DFT results

Q: What does r2SCAN shifted to the HSE06 gap give for Na$_{2}$CuF$_{6}$ (space group P2$_{1}$/c)?
A: The long-wavelength index of refraction is 1.72, the clamped-ion dielectric permittivity ε(∞) is 2.95, the index of refraction at 589 nm is 1.85, the static electronic birefringence is 0.125, the birefringence at a wavelength of 589 nm is 0.164 and the photon energy at which the direct absorption coefficient reaches 1 μm⁻¹ is 2.25 eV.

In experiments on CaMn2O4 (marokite, Pbcm), the refractive index is 2.1 (single crystal, at 589 nm, least principal value, approximate value).
Task: estimate the r2SCAN+U shifted to the HSE06 gap result for CaMn$_{2}$O$_{4}$ (space group P2$_{1}$/m).
Answer: long-wavelength index of refraction 1.99, clamped-ion dielectric permittivity ε(∞) 3.96, index of refraction at 589 nm 2.05, static electronic birefringence 0.252, birefringence at a wavelength of 589 nm 0.280 and reciprocal dispersive power 24

Task: estimate the r2SCAN+rVV10 shifted to the HSE06 gap result for MgRuCl$_{6}$ (space group P-31m).
Answer: long-wavelength index of refraction 2.05, clamped-ion dielectric permittivity ε(∞) 4.22, index of refraction at 589 nm 2.08, static electronic birefringence 0.054, birefringence at a wavelength of 589 nm 0.250 and photon energy at which the direct absorption coefficient reaches 1 μm⁻¹ 1.90 eV

Q: What does r2SCAN+rVV10 shifted to the HSE06 gap give for RbTlCdO$_{2}$ (space group C2/m)?
A: The long-wavelength index of refraction is 2.12, the clamped-ion dielectric permittivity ε(∞) is 4.51, the index of refraction at 589 nm is 2.31, the static electronic birefringence is 0.100, the birefringence at a wavelength of 589 nm is 0.231 and the photon energy at which the direct absorption coefficient reaches 1 μm⁻¹ is 2.35 eV.

Q: What does r2SCAN+rVV10 shifted to the HSE06 gap give for C$_{15}$H$_{11}$F$_{2}$NO (space group P-1)?
A: The long-wavelength index of refraction is 1.79, the clamped-ion dielectric permittivity ε(∞) is 3.22, the index of refraction at 589 nm is 1.86, the static electronic birefringence is 0.252, the birefringence at a wavelength of 589 nm is 0.294 and the reciprocal dispersive power is 15.

Q: What does r2SCAN+rVV10 shifted to the HSE06 gap give for Ra$_{3}$V$_{2}$S$_{8}$ (space group R-3m)?
A: The long-wavelength index of refraction is 2.53, the clamped-ion dielectric permittivity ε(∞) is 6.42, the index of refraction at 589 nm is 2.89, the static electronic birefringence is 0.016, the birefringence at a wavelength of 589 nm is 0.058 and the photon energy at which the direct absorption coefficient reaches 1 μm⁻¹ is 2.43 eV.

Task: estimate the r2SCAN+rVV10 shifted to the HSE06 gap result for C$_{8}$H$_{7}$BF$_{3}$K (space group Pca2$_{1}$).
Answer: long-wavelength index of refraction 1.66, clamped-ion dielectric permittivity ε(∞) 2.76, index of refraction at 589 nm 1.71, static electronic birefringence 0.262, birefringence at a wavelength of 589 nm 0.322 and reciprocal dispersive power 17

Task: estimate the r2SCAN shifted to the HSE06 gap+SOC result for TlInPo$_{2}$ (space group I4/mcm).
Answer: long-wavelength index of refraction 4.61, clamped-ion dielectric permittivity ε(∞) 21.2, index of refraction at 589 nm 3.72, static electronic birefringence 0.318, birefringence at a wavelength of 589 nm 0.375 and photon energy at which the direct absorption coefficient reaches 1 μm⁻¹ 0.53 eV

Q: What does r2SCAN shifted to the HSE06 gap give for Sr$_{2}$Pb (space group Pnma)?
A: The long-wavelength index of refraction is 4.13, the clamped-ion dielectric permittivity ε(∞) is 17.1, the index of refraction at 589 nm is 3.26, the static electronic birefringence is 0.249, the birefringence at a wavelength of 589 nm is 0.120 and the photon energy at which the direct absorption coefficient reaches 1 μm⁻¹ is 0.62 eV.

Task: estimate the r2SCAN+rVV10 shifted to the HSE06 gap result for RbInSnCl$_{4}$ (space group I4mm).
Answer: long-wavelength index of refraction 2.07, clamped-ion dielectric permittivity ε(∞) 4.28, index of refraction at 589 nm 2.59, static electronic birefringence 0.118, birefringence at a wavelength of 589 nm 0.724 and photon energy at which the direct absorption coefficient reaches 1 μm⁻¹ 2.06 eV

Task: estimate the r2SCAN+rVV10 shifted to the HSE06 gap result for BaAg2GeSeS3 (space group Cm).
Answer: long-wavelength index of refraction 2.48, clamped-ion dielectric permittivity ε(∞) 6.17, index of refraction at 589 nm 2.66, static electronic birefringence 0.208, birefringence at a wavelength of 589 nm 0.263 and photon energy at which the direct absorption coefficient reaches 1 μm⁻¹ 2.69 eV